Computed values

HISS + one-dimensional multiphonon theory with HSE06 coupling predicts that an O-on-N antisite (O<sub>N</sub>) in disilicon dinitride oxide in Cmc2<sub>1</sub>, No. 36 (net spin moment: 1 μB for charge 0, 0 μB for charge -1, metastable defect configuration for charge -1) (remark: one charge is never the lowest (negative U); such values missed their lab check badly, and real capture can be far faster) has a direct nonradiative multiphonon electron capture cross section at room temperature, initial charge state 0 of 7.2e-15 cm².

r²SCAN predicts that B<sub>i</sub> migration in vanadium aluminium carbide in P6<sub>3</sub>/mmc, No. 194 (at the highest-energy saddle point for 3D diffusion, B coordinated by 2 C and 2 V) has a partial charge on boron from Bader analysis of 0.82 e and a V<sub>Bader</sub>(B) of 4.4 Å³.

r²SCAN gives an O atom (bonded to 1 In, 2 Ga and 1 Zn at 1.89 to 2.27 Å) in amorphous indium gallium zinc oxide with an atomic ratio of In:Ga:Zn = 2:3:1 (melt-quench model no. 8, without defects) (remark: such values missed their lab check; a learned potential made the glass) a ¹⁷O C_Q of 3.65 MHz and a quadrupolar asymmetry parameter η<sub>Q</sub> of 0.73.

PBEsol + harmonic transition-state theory on rescaled r²SCAN geometries and vibrations gives B<sub>i</sub> migration in moly disilicide in I4/mmm, No. 139 (along [001], the fastest diffusion direction) (remark: not checked against measurements; most of the impurity would be trapped at vacancies, so a measured diffusivity would be lower) a base-10 logarithm of the diffusivity D (m²/s) at 100 °C of -35.5, a base-10 logarithm of the diffusivity D (m²/s) at 400 °C of -22.3, a base-10 logarithm of the diffusivity D (m²/s) at 800 °C of -16.2, an apparent activation energy of the diffusion coefficient at 400 °C of 2.18 eV and a log₁₀[D₀/(m² s⁻¹)] at 400 °C of -6.0.

r²SCAN+rVV10 gives a (001)-oriented ferroelectric PbZr<sub>0.5</sub>Ti<sub>0.5</sub>O<sub>3</sub> film (P4mm) sandwiched between short-circuited rhodium-terminated RhAl(001) electrodes (17 cation planes thick, ending in (Zr,Ti)O2, ordered alloy, CsCl-type RhAl strained to fit the film, abrupt single-domain model, at the interface that the polarization points away from) (remark: not checked against measurements; the electrode is strained by up to 5.2%) an areal density of contacts between oxygen in the film and rhodium in the electrode of 12.6 per nm², a minimum d(O–Rh) across the interface (film O, electrode Rh) of 2.07 Å, a mean interfacial bond length between film O and electrode Rh of 2.07 Å, an areal density of contacts between zirconium in the film and rhodium in the electrode of 12.6 per nm², a minimum d(Zr–Rh) across the interface (film Zr, electrode Rh) of 3.07 Å and a mean interfacial bond length between film Zr and electrode Rh of 3.07 Å.

GGA-PBEsol gives (La, V) co-doped rutile TiO<sub>2</sub> with 1 La and 1 V on Ti sites in 16 formula units (most stable configuration found, fully relaxed cell, P1 symmetry, parent rutile axes a ≤ b, monodomain response at 0 K and fixed strain) (remark: the same calculation in r2SCAN+rVV10 missed its lab check; the rutile cell is partly reconstructed; the rutile cell can't hold a distortion that may lower it; the cell is polar, so this may be a frozen ferroelectric's response; undoped rutile TiO2 comes out much too soft) an average static permittivity ⟨ε<sub>s</sub>⟩ of 158, a zero-frequency relative permittivity along a of 136, a static ε<sub>r</sub> along b of 127 and a zero-frequency relative permittivity for E ∥ c of 210.

r²SCAN gives the B–Sn complex (B<sub>Ga</sub>–Sn<sub>Ga</sub>) in wurtzite gallium mononitride (charge +1, C1 symmetry, local vibrational mode: the 4th highest of 7, mainly a stretch of N-B, in a phonon gap) an angle between the c axis and the displacement of the defect B atom of 60 °.

HSE06 ΔSCF on r²SCAN+rVV10 geometries gives a surface Cl atom (bonded to C of the adsorbate; 2.0 Å above the adsorbate-free surface's top heavy atom) beside reacted C2H2 (turned into C2H2Cl (with Cl from the slab, on Si)) on Cl/Si(100)-(2×1) (1 ML, one Cl per dimer atom) (coverage 0.85 × 10¹⁴ cm⁻²) (remark: other products may be lower) a Cl 2p3/2 core ionization energy (relative to the vacuum level of the surface with no adsorbate, calibrated using one experimental peak) of 205.22 eV.

LAK on r²SCAN geometries predicts that an H atom (neighbours Zn at 1.66 Å (which has 3 O), In at 1.89 Å (4 O); nearest O at 2.61 and 2.66 Å) at an O vacancy with one H 2.6 Å away (charge +1; as H on metal; the missing O was bonded to 1 In and 3 Zn; the metals nearest to the vacant site are Zn at 2.4 Å, Zn at 2.6 Å, Zn at 2.7 Å, In at 2.9 Å and Zn at 3.1 Å) in amorphous indium zinc oxide with an atomic In:Zn ratio of 1:5 (remark: such values missed their lab check, which had only other elements; a learned potential made the glass; includes a lasting rearrangement of the glass) has a C_Q (e²qQ/h) of ²H of 0.067 MHz and a quadrupolar asymmetry parameter η<sub>Q</sub> of 0.37.

LC-ωPBE-D3(BJ)/SMD//B3LYP-D4 predicts that the aqueous oxidation of the Si-H bond of Si-H at a corner of a ten-atom cage cut from silicon and capped with H, as on a (111) face (a cluster model of silicon) by H2O2 with F⁻ (3 more explicit waters, c(etchant) = 1 mol/L, etchant preassembled, oxidation in multiple steps) (remark: this method missed its lab check) has a relative Gibbs energy of the pre-reactive complex (25 °C, separated reactants as zero) of 21.4 kJ/mol, a Gibbs activation energy ΔG‡ of TS1 measured from the separate reactants (2 H transfers with formation of the Si-O bond, 25 °C) of 91.0 kJ/mol, a Gibbs free energy of the intermediate (adduct) relative to the separated reactants at 25 °C of 84.2 kJ/mol, a relative Gibbs energy of TS2 at 25 °C (forming H-O, breaking Si-H and O-O, transferring H, separated reactants = 0) of 157.1 kJ/mol and a G<sub>rel</sub> of the product complex (25 °C, reference: infinitely separated reactants) of -385.9 kJ/mol.

rev-vdW-DF2 predicts that the reaction Ru(cymene)(chd)* → Ru(cyclo[CH2CHCHCHCHCH])(cymene)* + H* on Ru(10-15) precovered with 5.9 CO per nm² (1.69 nm² cell, chd: 1,3-cyclohexadiene, cymene: p-cymene) (remark: this method missed its lab check on clean surfaces' barriers; an adsorbate's ring lies on the surface, and has nearly left its metal; the barrier may be too high, as the path starts above the reactants' lowest state) has a transition-state energy relative to the adsorbed reactant of 0.37 eV.

ωB97M-V/SMD//B3LYP-D4 gives the aqueous-phase reaction of F⁻/NH<sub>4</sub>⁺ with the low-k OSG model cluster Si(CH<sub>3</sub>)<sub>2</sub>(OH)–OSi(OH)<sub>3</sub> that breaks the Si–O bond (extra explicit H2O: 3, etchant: 1 mol/L, preassociated, mechanism: associative) (remark: this method missed its lab check) a relative Gibbs energy of the pre-reactive complex (25 °C, separated reactants as zero) of 4.9 kJ/mol, an activation free energy from the separated reactants to the first transition state (Si–F bond formation) at 25 °C of 69.2 kJ/mol, a Gibbs free energy of the intermediate (adduct) relative to the separated reactants at 25 °C of 49.3 kJ/mol, a relative Gibbs energy of TS2 (Si-O cleavage and H transfer, 25 °C, separated reactants = 0) of 67.1 kJ/mol and a G<sub>rel</sub> of the product complex (25 °C, reference: infinitely separated reactants) of 31.2 kJ/mol.